cleavage of the Si–N bond of the silicon nitride cluster model SiF<sub>3</sub>-N(SiH<sub>3</sub>)<sub>2</sub> by HF in aqueous solution, 4 extra explicit H2O, [etchant] = 1 M, associative alternative to the lowest pathway found by LC-ωPBE-D3(BJ)/SMD//B3LYP-D4 (remark: this method missed its lab check; ωB97M-V's Si-N barriers are far below those from measured etch rates) → Δ‡G at 25 °C (greatest increase from the reactants or any preceding local minimum) 38.7 kJ/mol
the aqueous oxidation of the Si-P bond of Si(OH)3-PH2 (a cluster model of phosphorus-doped silicon) by H2O2, 3 further explicit waters, etchant at 1 mol/L, a second alternative to the lowest path found, multistep oxidation by LC-ωPBE-D3(BJ)/SMD//B3LYP-D4 (remark: this method missed its lab check) → Δ‡G at 25 °C (greatest increase from the reactants or any preceding local minimum) 145.4 kJ/mol
Si–N bond cleavage in the silicon nitride cluster model Si(NH<sub>2</sub>)(OH)<sub>2</sub>-NH<sub>2</sub> by HF with HCl in aqueous solution, 3 explicit H2O added, c(etchant) = 1 mol/L, etchant parts already associated, a second alternative to the lowest path, associative by LC-ωPBE-D3(BJ)/SMD//B3LYP-D4 (remark: this method missed its lab check; ωB97M-V's Si-N barriers are far below those from measured etch rates) → Δ‡G at 25 °C (greatest increase from the reactants or any preceding local minimum) 50.1 kJ/mol
the aqueous oxidation of the Si-Si bond of SiH(SiH3)2-SiH3 (a cluster model of silicon) by H2O2, 1 further explicit water, etchant at 1 mol/L, an alternative to the lowest path found, one-step oxidation by r2SCAN-D4/SMD//B3LYP-D4 (remark: this method missed its lab check) → Δ‡G at 25 °C (greatest increase from the reactants or any preceding local minimum) 129.2 kJ/mol